Computed values

1. Rb2BaSnTe4 (I-42m): r2SCAN+rVV10 magnetic moment per atom 0.0 Bohr magnetons per atom
2. TaIrSi (F-43m): HSE06 magnetic moment per atom 0.0 Bohr magnetons per atom
3. Fe₂Cr₃O₁₂ (R-3): r2SCAN+U magnetic moment per atom 0.0 Bohr magnetons per atom
4. LaFe₆Pd₂TlSb₂₄ (R-3): r²SCAN magnetic moment per atom 0.0 Bohr magnetons per atom
5. NaIrB (P4/nmm): r²SCAN magnetic moment per atom 0.0 Bohr magnetons per atom
6. AgZn₂AlTe₄ (I-42m): r2SCAN+rVV10 magnetic moment per atom 0.0 Bohr magnetons per atom
7. LaCuZnAs₂ (P3m1): r²SCAN magnetic moment per atom 0.0 Bohr magnetons per atom
8. calcium wolframate (CaWO₄) (C2/m): r²SCAN magnetic moment per atom 0.0 Bohr magnetons per atom
9. Rb₃LiF₄ (R-3c): r2SCAN+rVV10 magnetic moment per atom 0.0 Bohr magnetons per atom
10. Sc₆C₂O₂N (P-3m1): r²SCAN magnetic moment per atom 0.0 Bohr magnetons per atom
11. Cs3As4OCl6F7 (P1): HSE06 magnetic moment per atom 0.0 Bohr magnetons per atom
12. Ba₈CuZnGa₂N₈ (Pmmm): optB86b-vdW magnetic moment per atom 0.0 Bohr magnetons per atom
13. InGa₁₂AlN₁₄ (P3): r²SCAN magnetic moment per atom 0.0 Bohr magnetons per atom
14. In₂ThO₄ (P4/mmm): r²SCAN magnetic moment per atom 0.0 Bohr magnetons per atom
15. CaZr2N3 (P-3m1): PBEsol magnetic moment per atom 0.0 Bohr magnetons per atom
16. K3Ni5O10 (Cm): r2SCAN+U magnetic moment per atom 0.0 Bohr magnetons per atom
17. RbInI2 (Pnma): r2SCAN+rVV10 magnetic moment per atom 0.0 Bohr magnetons per atom
18. MnFeIrSi (P4/nmm): r²SCAN (remark: the magnetic order is undecided) magnetic moment per atom 0.0 Bohr magnetons per atom
19. Al₂SbTe (P-3m1): r2SCAN+rVV10 magnetic moment per atom 0.0 Bohr magnetons per atom
20. AlTi₃Si₃O₁₂N (R3): r²SCAN magnetic moment per atom 0.0 Bohr magnetons per atom
21. K₇Ba₅Cu₇O₁₂ (Cm): HSE06 magnetic moment per atom 0.0 Bohr magnetons per atom
22. ZrMo2O8 (C2/c): HSE06 magnetic moment per atom 0.0 Bohr magnetons per atom
23. MgHg₂Se₃ (Cmc2₁): r2SCAN+rVV10 magnetic moment per atom 0.0 Bohr magnetons per atom
24. WBSe3 (R3m): r2SCAN+rVV10 magnetic moment per atom 0.0 Bohr magnetons per atom
25. Ag₂InAlTe₄ (I-4): r2SCAN+rVV10 magnetic moment per atom 0.0 Bohr magnetons per atom
26. AlSi2ON3 (P21/m): r²SCAN magnetic moment per atom 0.0 Bohr magnetons per atom
27. V₇Fe₉Sb₈ (F-43m): r²SCAN magnetic moment per atom 0.3 Bohr magnetons per atom
28. MoReAl₂Si₂ (P4mm): r²SCAN magnetic moment per atom 0.0 Bohr magnetons per atom
29. B₉C₂N₉ (R3m): PBEsol magnetic moment per atom 0.0 Bohr magnetons per atom
30. PbSbTe (P3m1): r2SCAN+rVV10 magnetic moment per atom 0.0 Bohr magnetons per atom
31. fergusonite-type samarium orthotantalate: r²SCAN (remark: 4f moments left out) magnetic moment per atom 0.0 Bohr magnetons per atom
32. BeSiS₃ (P4₂/mnm): r²SCAN magnetic moment per atom 0.0 Bohr magnetons per atom